HISS run on interstitial O near the interface of amorphous SiO2 on amorphous InGaZnO4, 3.0 Å into the amorphous InGaZnO4 from interface 2, bonded to 1 In + 1 O at charge +1, bonded to 3 In at charge -2 (remark: one site in one model; the glass itself may hold the carrier; includes a wider rearrangement of the stack; not converged with the cell's size; its depth differs with its charge; the same calculation in HSE06 missed its lab check) finished: thermodynamic transition level ε(0/-2) relative to the valence band maximum of amorphous InGaZnO4 = 2.82 eV